Simulation summary

Task: estimate the r2SCAN+rVV10 result for Sc2GeO5 (C2/c).
Answer: bulk modulus 157 GPa

Task: estimate the r2SCAN result for SnOs (P2_13).
Answer: magnetic moment 0.00 μB per atom

Q: What does r2SCAN give for ZrSc4O (C2/c)?
A: The bulk modulus is 84 GPa.

Q: What does AMSET without the carriers' screening of phonons (r2SCAN's bands fitted to HSE06's, with spin-orbit coupling) give for Ga2Te2Se (Cc)?
A: The mobility of holes at 600 K by AMSET is 23 cm²/(V s), the peak power factor with holes at 600 K by AMSET is 9.7 μW/(cm K²), the Seebeck coefficient with 10¹⁹ holes per cm³ at 600 K by AMSET is 350 μV/K, the peak figure of merit with holes at 600 K for an assumed lattice is 0.39, the mobility of holes at 600 K by AMSET along the second-best axis is 25 cm²/(V s) and the rate at which polar phonons scatter holes in the pure crystal at 600 K is 113.6 per ps.